crystal; system; method; remark; result
gaseous SiFCl3; name: trichlorofluorosilane; ωB97X-D3(BJ); -; "zero point energy (ZPE) 0.238 eV; lowest harmonic frequency 162 cm^-1; highest harmonic frequency 944 cm^-1"
gaseous Re(OMe)⁺; sextet, cation of: methoxorhenium; ωB97X-D3(BJ); -; "zero point energy (ZPE) 1.127 eV; lowest harmonic frequency 59 cm^-1; highest harmonic frequency 3193 cm^-1"
gaseous [MgBr2]2; name: magnesium dibromide dimer; ωB97X-D3(BJ); -; "zero point energy (ZPE) 0.145 eV; lowest harmonic frequency 16 cm^-1; highest harmonic frequency 482 cm^-1"
gaseous TeCl(NMe2); name: chloro(dimethylamido)tellurium; ωB97X-D3(BJ); -; zero point energy (ZPE) 2.287 eV
gaseous GaMe2(NH3)⁻; singlet, in loosely held pieces, anion of: amminedimethylgallium; ωB97X-D3(BJ); -; zero point energy (ZPE) 2.838 eV
gaseous GaCl3(NMe3); name: trichloro(trimethylamine)gallium; ωB97X-D3(BJ); -; zero point energy (ZPE) 3.514 eV
gaseous CCl2BrI⁺; doublet, cation of: bromodichloroiodomethane; ωB97X-D3(BJ); the ion is at best metastable; "zero point energy (ZPE) 0.229 eV; lowest harmonic frequency 148 cm^-1; highest harmonic frequency 909 cm^-1"
gaseous i-C3F7CN; name: heptafluoroisobutyronitrile; ωB97X-D3(BJ); -; zero point energy (ZPE) 1.313 eV
gaseous BiO⁺; singlet, cation of: bismuth monoxide; ωB97X-D3(BJ); -; "zero point energy (ZPE) 0.058 eV; harmonic vibrational frequency 942 cm^-1"
gaseous WF3(OH)⁺; doublet, cation of: trifluoro(hydroxo)tungsten; ωB97X-D3(BJ); -; "zero point energy (ZPE) 0.560 eV; lowest harmonic frequency 162 cm^-1; highest harmonic frequency 3772 cm^-1"
gaseous Rh(thd)(CO); name: carbonyl(2,2,6,6-tetramethyl-3,5-heptanedionato)rhodium; ωB97X-D3(BJ); -; zero point energy (ZPE) 7.988 eV
gaseous TaMe5⁻; doublet, anion of: pentamethyltantalum; ωB97X-D3(BJ); -; zero point energy (ZPE) 4.667 eV
gaseous Hf(SiH3)Cl3; name: trichloro(silyl)hafnium; ωB97X-D3(BJ); -; "zero point energy (ZPE) 0.756 eV; lowest harmonic frequency 69 cm^-1; highest harmonic frequency 2224 cm^-1"
gaseous SiH2(NEtMe); name: (ethylmethylamido)dihydridosilicon; ωB97X-D3(BJ); -; zero point energy (ZPE) 3.464 eV
gaseous NbH; name: niobium monohydride; ωB97X-D3(BJ); -; "zero point energy (ZPE) 0.105 eV; harmonic vibrational frequency 1691 cm^-1"
gaseous (SiMe2OMe)2O⁺; doublet, rearranged, cation of: 1,3-dimethoxytetramethyldisiloxane; ωB97X-D3(BJ); -; zero point energy (ZPE) 6.504 eV
gaseous TiH⁺; triplet, cation of: titanium monohydride; ωB97X-D3(BJ); -; "zero point energy (ZPE) 0.108 eV; harmonic vibrational frequency 1748 cm^-1"
gaseous TeCl(OEt)⁻; doublet, anion of: chloro(ethoxo)tellurium; ωB97X-D3(BJ); -; zero point energy (ZPE) 1.909 eV
gaseous SbMe2(iPr)⁺; doublet, cation of: isopropyldimethylantimony; ωB97X-D3(BJ); -; zero point energy (ZPE) 4.553 eV
gaseous GaMe(SiMe3)⁺; singlet, cation of: methyl(trimethylsilyl)gallium; ωB97X-D3(BJ); -; zero point energy (ZPE) 4.029 eV
gaseous TaO2Cl⁺; doublet, cation of: chlorodioxotantalum; ωB97X-D3(BJ); -; zero point energy (ZPE) 0.167 eV
gaseous TaF4(NHtBu)⁺; doublet, cation of: (tert-butylamido)tetrafluorotantalum; ωB97X-D3(BJ); the ion is at best metastable; zero point energy (ZPE) 3.998 eV
gaseous NiH(dmap)⁺; doublet, cation of: (1-dimethylamino-2-propoxo)hydridonickel; ωB97X-D3(BJ); -; zero point energy (ZPE) 4.979 eV
gaseous BMeBr2; name: dibromo(methyl)borane; ωB97X-D3(BJ); -; "zero point energy (ZPE) 1.151 eV; lowest harmonic frequency 51 cm^-1; highest harmonic frequency 3167 cm^-1"